Computed values

Crystal	Symmetry	Case	Method	Longitudinal modulus, as AMSET was given it [GPa]
ordered ZnSe₀.₇₅S₀.₂₅	I4̄2m, no. 121	temperature: 900, bands: hse06, carriers: electrons, doping: 19	strained cells' stresses (r²SCAN+rVV10)	112
PbIn₂S₄	Pnma, no. 62	-	strained cells' stresses (r²SCAN+rVV10)	108
zircon-type YAsO₄	-	-	strained cells' stresses (r²SCAN)	217
Ba3(CO3)Cl4	Pnma	-	strained cells' stresses (r²SCAN)	56